MgCd7SSe7 (P3m1), -1% biaxial strain in the (0001) plane by DD-PBE0 → calculated energy gap 1.78 eV
Mg4ZnCdSe6 (P1, no. 1) by optPBE-vdW → harmonic mean of the directional hole effective masses 0.431 m₀, E_mix (ref. Mg2CdSe3 and Mg2ZnSe3, both Cc) 2.497 meV atom⁻¹
Sr2AlAsO6 (Fm-3m, no. 225), uniaxially strained by +2% along [111], zero transverse strain by AM05 → calculated Eg (direct) 1.230 eV
MgHg4STe4 (I-4m2, no. 119), under biaxial strain of +1.5% in the (001) plane by GGA-PBEsol → wavenumber of the lowest-lying optical phonon at the Brillouin zone centre (negative if imaginary) 15.04 cm^-1
Na2Li2SSe (P4mm, no. 99) by r²SCAN+rVV10 → mean atomic volume 18.4 Å³/atom
MgIn2GeN4 (I-42m, no. 121) by PET-OMAD-S (machine-learned potential) → elastic constant C44 88.02 GPa, ν (Hill average) 0.310, longitudinal sound velocity vl (polycrystalline) 6.136 km/s, S-wave velocity of the polycrystalline material 3.219 km/s, ΘD (elastic) 449.1 K
Ba3Zn2P4 (C2/m, no. 12) by B3LYP → calculated Eg (direct) 0.869 eV
LiNbO3-type ZnSnO3 (R3c) by HSE → calculated energy gap 3.15 eV [observed: band gap 3.4 eV]
Li5PSe (P4/mmm, no. 123) by HSE → calculated Eg (direct) 2.808 eV
K2CdSiSe4 (I-42m, no. 121) by SCAN → E_form -1.00 eV atom⁻¹
Ti2NbMg (P4/mmm, no. 123) by r²SCAN → mean atomic volume 18.6 Å³/atom
RbNaAuSb (Ama2) by HSE → calculated energy gap 1.28 eV